Simulation summary

| formula | space group | method | real part of the dielectric constant at a wavelength of 633 nm | ε_2 at 633 nm |
|---|---|---|---|---|
| ScHfZr2P4 | P2/m, #10 | r2SCAN | 1.7 | 8.1 |
| Ca2Ir2Ge2B | C2/m, #12 | r2SCAN | 5.4 | 11 |